Simulation summary

[GGA-PBEsol] Nb3MoO6 in R3: theoretical band-gap energy = 0.0 eV
[LDA] ordered Sn2.5Ge0.5C2 in R3m, 20 GPa: theoretical band-gap energy = 0.0 eV
[HSE] GeSSe, sheet (remark: doubtful: the step to a band edge, which was taken from another method's bands, may not hold here): theoretical band-gap energy = 0.7 eV
[GGA-PBE] MgHgZnS3 in P3m1: theoretical band-gap energy = 1.0 eV
[PBE+D3(BJ)] Bi4AsTe4I in C2/m, under biaxial strain of +3% in the (100) plane: theoretical band-gap energy = 0.0 eV
[r²SCAN] RuNiAl2 in Cmmm: theoretical band-gap energy = 0.0 eV
[HSE06@PBE] Ag5PS4I2 in Amm2, under biaxial strain of -1% in the (001) plane: theoretical band-gap energy = 2.2 eV
[HSE06@PBE] ordered InTe0.25Se0.25S0.5, two-dimensional (2D) nanosheet, ΔL/L0 = +2% along the in-plane direction orthogonal to a shortest lattice vector, other dimensions clamped: theoretical band-gap energy = 2.0 eV
[GGA-PBEsol] ordered Al0.2Sc0.8N in I4/m, -0.75% uniaxial strain parallel to [001] (remark: doubtful: the gap is so narrow that the bands may be crossed or inverted): theoretical band-gap energy = 0.1 eV
[HSE06@PBE] ordered Al2Mg0.5Zn0.5O4 in F-43m, +2% equibiaxial strain in (111), other strain components zero: theoretical band-gap energy = 5.7 eV
[GGA-PBEsol] Li2FeCoP2 in P-4m2, under biaxial strain of +0.5% in the (001) plane: theoretical band-gap energy = 0.0 eV
[HSE06@PBE] ordered W0.25Mo0.75S2 in Pmm2, under biaxial strain of +3% in the (010) plane: theoretical band-gap energy = 0.9 eV
[LDA] ordered In0.5Ga0.5P0.75As0.25 in Pmm2, +1% uniaxial strain parallel to [100]: theoretical band-gap energy = 0.5 eV
[LDA] Ti3Se5Te in P3m1, on the lattice of Hf3Se5Te: theoretical band-gap energy = 0.0 eV
[GGA-PBE] ZrSn3S8 in R-3m, -2% uniaxial strain parallel to [0001]: theoretical band-gap energy = 0.7 eV
[GLLB-SC] In2GeSiO7 in Cm: theoretical band-gap energy = 4.9 eV